Within LDA, O5 Sc2 Se1 Sr3 (P4/mmm) is found to have an ε$_{∞}$ (isotropic average) of 4.894, a n$_{∞}$ (orientational average) of 2.212 and a n$_{e}$ − n$_{o}$ of -0.015. Mg2ScZn6 (P6/mmm) (on the lattice of Mg2TiZn6) was studied in r²SCAN, where its e-ph resistivity at 300 K (I ∥ ab) equals 21.42 μΩ·cm, its 300 K lattice-scattering resistivity along c equals 18.16 μΩ·cm, its e-ph coupling constant equals 0.596 and its electron MFP at 300 K equals 5.742 nm. Within MACE-MPA-0 (machine-learned potential), Li2CdSnBr6 (R3) is found to have a V/N of 28.6 Å3/atom. Hf1 Ru2 Sc2 (P$\bar{3}$m1) was studied in r²SCAN, where its formation enthalpy equals -0.44 eV per atom. Al1 Ga1 N3 Sc1 (Imm2) was studied in PBEsol (remark: without LO-TO splitting), where its maximum zone-center phonon frequency (no LO-TO splitting) equals 633 cm⁻¹. Within TASK, CaTe (P63/mmc) (+1.5% uniaxial strain along [1-100]) is found to have a calculated lowest direct bandgap of 3.138 eV. Within r2SCAN+rVV10, RhNi2Zn3 (P4/mmm) is found to have a formation enthalpy of -0.32 eV per atom. Within PBEsol, Cu4 Hf1 Zn1 (F$\bar{4}$3m) is found to have a direction-averaged Drude plasma frequency of 2.135 eV, a direction-averaged resistivity scaling figure of merit (ρ$_{0λ}$) of 45.10 10⁻¹⁶ Ω m², a polycrystalline Poisson's ratio ν (Hill average) of 0.301, a longitudinal acoustic velocity (polycrystalline average) of 4.923 km/s, a polycrystalline shear wave velocity of 2.628 km/s and an elastic-constant Debye temperature T$_{D}$ of 369.9 K. Within HSE06, Br2 Cl1 In2 Na1 (I4/mmm) is found to have a m$_{e}$* of 0.40 m_0. Hf1 Ta4 (C2/m) was studied in HSE06, where its calculated bandgap energy equals 0.00 eV. Cu1 Ir3 Sr2 (R$\bar{3}$m) was studied in HSE06, where its density of electronic states g(E) within roughly 0.2 eV on either side of the Fermi level equals 0.727 states/eV per atom. Nb1 Ti1 (I4/mmm) was studied in HISS, where its V/N equals 17.5 Å3/atom. As2 Be1 P1 Pb2 Sb1 Zn1 (P1) was studied in r²SCAN, where its D$_{calc}$ equals 6.391 g cm⁻³, its mean nearest-neighbour distance equals 2.389 angstrom, its unit cell dimension a equals 5.872 angstrom, its cell length b equals 5.884 angstrom, its c-axis length equals 7.238 angstrom and its mean bond length at the P site for 4-fold coordination equals 2.473 angstrom. Within PBEsol, Al2 La2 Ni1 Pd3 (P3m1) (remark: without LO-TO splitting) is found to have a maximum zone-center phonon frequency (no LO-TO splitting) of 300 cm⁻¹. S6 Se2 Sn3 Ti1 (R$\bar{3}$m) was studied in r²SCAN, where its unit cell dimension a equals 7.536 angstrom, its c-axis length equals 17.45 angstrom, its D$_{calc}$ equals 4.379 g cm⁻³ and its mean nearest-neighbour distance equals 2.535 angstrom. Within r2SCAN+D3(BJ)-ATM, BeLiVO4 (I-4) (+2.25% biaxial strain in the (100) plane) is found to have an ε$_{∞}$ (isotropic average) of 3.306 and a n$_{∞}$ (orientational average) of 1.818. Hf2 V2 W3 (R$\bar{3}$m) (keeping the Ti$_{2}$V$_{2}$W$_{3}$ lattice) was studied in PBEsol, where its electron-phonon resistivity at 300 K equals 26.4 μΩ·cm. Co1 Rb1 Se2 (I$\bar{4}$m2) was studied in HSE06 (remark: doubtful), where its ⟨v$_{F}$⟩ equals 5.380 10⁵ m/s. Within SevenNet-0 (machine-learned potential), Fe1 Nd1 Si3 (I4mm) is found to have a K$_{0}$ of 110 GPa. vanadium diselenide (VSe$_{2}$) (Pbca) was studied in MACE-MPA-0 (machine-learned potential) (remark: without LO-TO splitting), where its maximum zone-center phonon frequency (no LO-TO splitting) equals 204 cm⁻¹. Within SevenNet-l3i5 (machine-learned potential), S1 Sc1 Se1 Tl1 (P$\bar{6}$m2) is found to have a V/N of 25.1 Å3/atom. Within r²SCAN, Co1 Fe1 Si1 W1 (F$\bar{4}$3m) is found to have a density of electronic states g(E) within roughly 0.2 eV on either side of the Fermi level of 0.449 states/eV per atom, a ⟨v$_{F}$⟩ of 4.261 10⁵ m/s, a spin polarization near the Fermi level of 77.96 % and a maximum local spin moment of 1.486 μ_B. TiAuCl6 (P-1) was studied in r2SCAN+D3(BJ), where its D$_{calc}$ equals 4.039 g cm⁻³, its mean nearest-neighbour distance equals 2.349 angstrom, its unit cell dimension a equals 5.850 angstrom, its cell length b equals 6.375 angstrom, its c-axis length equals 6.414 angstrom and its mean bond length between the Ti site and its 6 nearest neighbours equals 2.353 angstrom. Within PBEsol, Nb6 Ta1 Zn1 (I4/mmm) is found to have a V/N of 17.2 Å3/atom.